Q: What does r²SCAN give for MnPdAs2 (manganese palladium arsenide) (space group Pmn21)?
A: The nearest-neighbour Mn–As distance is 2.56 Å and the nearest-neighbour Pd–As distance is 2.58 Å.

Task: estimate the r2SCAN+U result for CaCuFeLaO6 (space group Pc).
Answer: nearest-neighbour Fe–O distance 1.90 Å, nearest-neighbour Cu–O distance 1.99 Å, nearest-neighbour Ca–O distance 2.37 Å and nearest-neighbour La–O distance 2.42 Å

Q: What does r2SCAN+U give for Ba2YCr2F11 (barium yttrium chromium fluoride) (space group P32)?
A: The nearest-neighbour Cr–F distance is 1.95 Å, the nearest-neighbour Y–F distance is 2.14 Å and the nearest-neighbour Ba–F distance is 2.64 Å.

Task: estimate the r²SCAN result for Hf2TiPd4Sb4 (hafnium titanium palladium antimonide) (space group Pm).
Answer: nearest-neighbour Pd–Sb distance 2.61 Å, nearest-neighbour Ti–Sb distance 2.72 Å and nearest-neighbour Hf–Pd distance 2.92 Å

Q: What does r²SCAN give for Y2MgSe3 (yttrium magnesium selenide) (space group I4/mmm)?
A: The nearest-neighbour Mg–Se distance is 2.70 Å and the nearest-neighbour Y–Se distance is 2.84 Å.

Q: What does r²SCAN give for Nb2Rh9Zn (space group P4/mmm)?
A: The nearest-neighbour Nb–Rh distance is 2.68 Å, the NN Rh–Rh separation is 2.71 Å and the nearest-neighbour Rh–Zn distance is 2.71 Å.

Q: What does r²SCAN give for CePa4N5 (cerium protactinium nitride) (space group R-3m)?
A: The nearest-neighbour Pa–N distance is 2.42 Å and the nearest-neighbour Ce–N distance is 2.57 Å.

Q: What does r²SCAN give for TiNi2Cu2 (space group Immm)?
A: The NN Cu–Cu separation is 2.45 Å and the nearest-neighbour Ti–Ni distance is 2.51 Å.

Q: What does r²SCAN give for the Y-Pd compound Y2Pd (space group I4/mmm)?
A: The nearest-neighbour Y–Pd distance is 3.03 Å.

Q: What does r2SCAN+rVV10 give for Rb2NaBP2 (space group C2/m)?
A: The nearest-neighbour B–P distance is 1.77 Å, the nearest-neighbour Na–P distance is 2.90 Å and the nearest-neighbour Rb–B distance is 3.22 Å.

Q: What does r²SCAN give for the Ca-Ag-Au compound Ca3AgAu2 (space group Cmmm)?
A: The nearest-neighbour Ca–Au distance is 3.08 Å and the nearest-neighbour Ca–Ag distance is 3.14 Å.

Q: What does r²SCAN give for Sc2Mg3Pd4 (space group P-3m1)?
A: The nearest-neighbour Mg–Pd distance is 2.72 Å and the nearest-neighbour Sc–Pd distance is 2.76 Å.